TbNiSi2(001) (No. 63), no spin
functional: r2SCAN meta-GGA
γ_surf: 1.50 J m-2

WMnB (Pnma), (111) surface
functional: r2SCAN meta-GGA
γ_surf: 3.62 J m-2

cubic antiperovskite Sr3SnO(100)
functional: DFT (PBE)
γ_surf: 0.73 J m-2

α-NaOH(010)
functional: r2SCAN+rVV10
γ_surf: 0.08 J m-2

baddeleyite-type NbON(11-1) (No. 14)
functional: r2SCAN meta-GGA
γ_surf: 1.31 J m-2

CsPaO3(100) (No. 221), another cut
functional: r2SCAN+rVV10
remark: may be polar
γ_surf: 1.38 J m-2

hcp Y (P63/mmc), (10-11) surface
functional: DFT (PBE)
γ_surf: 0.99 J m-2

WC-type MoN(10-11) (No. 187)
functional: r2SCAN+rVV10
γ_surf: 2.17 J m-2

ThIr5(10-10) (No. 191)
functional: DFT (PBE)
γ_surf: 1.88 J m-2

NaSnN(10-11) (No. 186)
functional: r2SCAN+rVV10
remark: may be polar
γ_surf: 1.00 J m-2

LuIrBi(111) (No. 216)
functional: r2SCAN+rVV10
γ_surf: 1.29 J m-2

CaPd2Sb(110) (No. 225)
functional: r2SCAN meta-GGA
γ_surf: 0.57 J m-2

BaPdBiH(01-11) (No. 156)
functional: r2SCAN+rVV10
γ_surf: 0.64 J m-2

NbRh (P4/mmm), (101) surface
functional: DFT (PBE)
γ_surf: 2.20 J m-2

CsLuTe2 (P-3m1), (10-11) surface
functional: r2SCAN+rVV10
γ_surf: 0.42 J m-2

LiLu2Pt(111) (No. 225)
functional: r2SCAN meta-GGA
γ_surf: 1.06 J m-2